Simulation summary

Task: estimate the HSE06 hybrid DFT result for oxygen-vacancy–fluorine complex near the interface of an amorphous Al2O3 film on amorphous SiO2 (z = 0.6 Å into amorphous Al2O3, with z = 0 at interface 1) (remark: one site in one model; a lower structure may be missing; includes a wider rearrangement of the stack; an unsure charge correction; not checked against measurements).
Answer: F binding energy relative to interstitial F 4.7 Å into a-SiO2, positive if bound, EF at the VBM of a-Al2O3 2.41 eV